Computed values

Formula  Symmetry  Theory  Result
ScHfCo$_{10}$  Pmmm  r²SCAN  Sc-site μ$_{spin}$ magnitude (incl. SOC) 0.38 μB; Hf-site μ$_{spin}$ magnitude (incl. SOC) 0.35 μB; total spin moment M$_{spin}$ with spin–orbit coupling (SOC) 15.31 μB per formula unit
LiSrAmTeO$_{6}$  Pc  r²SCAN  Am-site μ$_{spin}$ magnitude (incl. SOC) 5.30 μB; total spin moment M$_{spin}$ with spin–orbit coupling (SOC) 5.84 μB per formula unit